TiNb3C2N2 (space group #139) by r2SCAN meta-GGA => volume 10.7 Å³ per atom
Mg2SeI2 (space group #164), atomically thin sheet, 2L by optB86b-vdW => electron affinity 3.70 eV
CrIr8 (space group #139), Cu-for-Ir substitution (next to 1 Cr and 11 Ir), substitution level 1/24 by DFT (PBEsol) => density of states within about 0.4 eV of the Fermi level 0.878 states/eV per atom
Sr8In2P (space group #2) by r2SCAN meta-GGA => lattice constant a 4.434 Å, lattice constant b 9.193 Å, lattice constant c 12.49 Å
MgZr2Al (space group #139), neutral interstitial H atom, 32 atoms per supercell by r2SCAN meta-GGA => largest shift of a host atom 0.094 Å
PdGeSe4 (space group #2) by BEEF-vdW => density of states within about 0.4 eV of the Fermi level 0.372 states/eV per atom
Ti4TaRu5 (space group #123), (110) surface, thickness t = 4.3 Å by HSE06 hybrid DFT => calculated band gap 0.00 eV
Mn2Zr2CGe2 (space group #139), (100) surface, thickness t = 9.5 Å by HSE06 hybrid DFT (remark: doubtful: it includes the strain energy of another functional's geometry) => surface energy 1.75 J/m²
PtIn2 (space group #225), W-for-Pt substitution, substitution level 1/8 by TPSS (remark: doubtful: it includes the strain energy of another functional's geometry) => substitution energy 4.37 eV
Ca2LaNbO6 (space group #7), Hf-for-Nb substitution, substitution level 1/4 by r2SCANh => calculated widest gap near the Fermi level 3.709 eV, calculated gap between filled and empty levels 1.266 eV, net spin moment of the cell 1 μB, largest spin moment on one atom 0.627 μB
Al2B2P3Sb (space group #160), neutral Sb antisite on the P site (site 3 of 3), 32 atoms per supercell by B1WC => calculated widest gap near the Fermi level 1.294 eV, calculated gap between filled and empty levels 1.294 eV
Gd2B3C2 (space group #65) by r2SCAN meta-GGA => net magnetic moment 2.05 μB per atom
LaCoIr (space group #74), Pt-for-Co substitution, 8.33% Pt-doped by optB88-vdW => density of states within about 0.4 eV of the Fermi level 1.093 states/eV per atom
FePt4 (space group I4/m) by DFT (PBEsol) => bulk modulus 260 GPa
Ta2Ni2GeSi (space group Pmc21), (010) surface, 21.2 Å film by HSE06 hybrid DFT => calculated band gap 0.00 eV
CsHSe (space group P21/m) by MACE-MPA-0 (machine-learned potential) (remark: without LO-TO splitting) => highest zone-center phonon frequency 2277 cm⁻¹
CsRbBr2F12 (space group R-3m) by TM (remark: doubtful: it includes the strain energy of another functional's geometry) => formation energy -1.56 eV per atom
Au2Ag7 (space group #189), (10-10) surface, thickness t = 6.9 Å by r2SCAN+SOC (remark: doubtful: it includes the strain energy of another functional's geometry) => surface energy 0.96 J/m²
HfSn3S7Se (space group #8), neutral Se antisite on the Sn site (next to 5 S and 1 Se), vs. pure elements, 24 atoms/cell by BEEF-vdW (remark: doubtful: it includes the strain energy of another functional's geometry) => formation energy 2.09 eV
Ge2C (space group #141), (110) surface, thickness t = 7.4 Å by DFT (PBEsol) => surface energy 1.43 J/m²
Rb3MgH5 (space group I4/mcm), Au substituting for Mg, 1 in 4 by mTASK => net spin moment of the cell 1.028 μB, largest spin moment on one atom 0.244 μB
WB4 (space group #194) by DFT (PBEsol) => volume 8.2 Å³ per atom
Fe (space group Fm-3m), (111) surface, 11.8 Å film by r2SCAN meta-GGA (remark: doubtful) => surface energy 2.42 J/m² [experiment: Fe (bcc, Im-3m): mean surface energy = 2.1 J/m²]
Ni2AgSi (space group #123) by DFT-LDA => density of states within about 0.2 eV of the Fermi level 0.393 states/eV per atom, mean Fermi velocity 5.473 10⁵ m/s
V3Co (space group #223), Zn-for-vanadium substitution, substitution level 1/24 by DFT (PBEsol) => density of states within about 0.4 eV of the Fermi level 0.982 states/eV per atom
Ba2CaTeO6, (110) film, about 12 Å thick by SCAN+rVV10 => ionization potential 5.66 eV
WMoS4 (space group #35), atomically thin sheet, 2L by r2SCAN+D3(BJ) => mean distance to the nearest neighbour 2.400 Å, height between the outermost atoms 9.410 Å, mean spacing of the layers 6.294 Å
La2Rh3Ni (space group #166), Au-for-Rh substitution, substitution level 1/12 by TM => density of states within about 0.4 eV of the Fermi level 0.664 states/eV per atom
Y2TeS (space group R3m), (11-20) surface, 4.0 Å film by MACE-MPA-0 (machine-learned potential) => surface energy 0.75 J/m²
CaPuO4 (space group R-3m), (11-20) surface, 5.8 Å film by r2SCAN meta-GGA => net magnetic moment 0.33 μB per atom
RuIr (space group #51), (001) surface, thickness t = 18.8 Å by DFT (PBEsol) => surface energy 3.19 J/m²
In2Ga3P3S3 (space group #6), neutral vacant P site (next to 4 Ga), 33 atoms per supercell by HSE06 hybrid DFT (remark: doubtful: the k-mesh, or the interpolation on it, may be too coarse) => calculated widest gap near the Fermi level 1.137 eV, net spin moment of the cell 0.000 μB, largest spin moment on one atom 0.000 μB